Simulation summary

Mg6SiSnGe (space group Imm2, orthorhombic) | LAK (remark: doubtful) | mean electron mass: 0.22 electron masses
HgTiN2 (space group P3m1) | AM05 | mean electron mass: 0.43 electron masses
HfGeSi2O8 (space group C222, orthorhombic) | r²SCAN | mean electron mass: 0.60 electron masses
Hf2ZrSnO8 (space group I-42m, tetragonal) | r²SCAN | mean electron mass: 0.95 electron masses
BiSbSTe2 (space group Pm, monoclinic) | GGA-PBEsol (remark: doubtful: the gap is so narrow that the bands may be inverted) | mean electron mass: 0.14 electron masses
MgIn2TiN4 (space group P-6m2, hexagonal) | GGA-PBE | mean electron mass: 0.09 electron masses
MgGa2SnN4 (space group Pm) | GGA-PBEsol | mean electron mass: 0.13 electron masses
In2Al3As5 (space group C2) | GGA-PBE | mean electron mass: 0.07 electron masses
Bi4SeS4Te (space group Cm, monoclinic) | revTPSS | mean electron mass: 0.19 electron masses
MoSeTe (space group R3m, rhombohedral) | LDA | mean electron mass: 0.53 electron masses
Lu2TaNbO8 (space group P2, monoclinic) | r²SCAN | mean electron mass: 4.01 electron masses
ZnCdHg2I8 (space group I-42m, tetragonal) | LDA | mean electron mass: 0.18 electron masses
Mg3Zn3Te5Se (space group P31m, trigonal) | AM05 | mean electron mass: 0.13 electron masses
In2SeS (space group R3m, rhombohedral), two-dimensional crystal, 2 layers | LDA | mean electron mass: 0.18 electron masses
K4PtPd (space group R-3m, rhombohedral) | GGA-PBEsol (remark: doubtful) | mean electron mass: 0.43 electron masses
Al2HfMoO8 (space group Cm, monoclinic) | GGA-PBEsol | mean electron mass: 1.98 electron masses
TlPbI3 (space group Cmcm) | AM05 | mean electron mass: 0.33 electron masses
CdAlGaS4 (space group C2, monoclinic) | WC | mean electron mass: 0.23 electron masses
Pb2AlGa3O8 (space group P1, triclinic) | GGA-PBEsol (remark: doubtful) | mean electron mass: 1.07 electron masses
WMoSe4 (space group Pmma, orthorhombic), two-dimensional crystal, 1 layer | PBE+D3(BJ) (remark: doubtful) | mean electron mass: 0.68 electron masses
MoWO4Cl4 (space group Pm, monoclinic) | GGA-PBEsol (remark: doubtful) | mean electron mass: 0.95 electron masses
Na3Cl2I (space group P-3m1) | vdW-DF2 | mean electron mass: 0.37 electron masses
As2SSe2 (space group Cm, monoclinic) | LDA | mean electron mass: 0.15 electron masses
HfSnSi2O8 (space group Cm, monoclinic) | r²SCAN | mean electron mass: 0.50 electron masses
Pb3GeSe4, two-dimensional crystal | r²SCAN | mean electron mass: 0.24 electron masses
K2PdCl4 (space group P4/mmm, tetragonal) | GGA-PBEsol | mean electron mass: 0.99 electron masses
Ti3SnO8 (space group R-3, rhombohedral) | GGA-PBE | mean electron mass: 1.57 electron masses
YBiI6 (space group R3, rhombohedral) | LDA | mean electron mass: 1.96 electron masses
Tl2SnCl6 (space group I4/mmm, tetragonal) | r²SCAN | mean electron mass: 0.48 electron masses
Mg2Sc2AlGaO8 (space group Pm, monoclinic) | rSCAN | mean electron mass: 0.46 electron masses
InScO3 (space group R3c) | GGA-PBEsol | mean electron mass: 0.39 electron masses
BaPbTiSnO6 (space group F-43m) | LDA | mean electron mass: 0.44 electron masses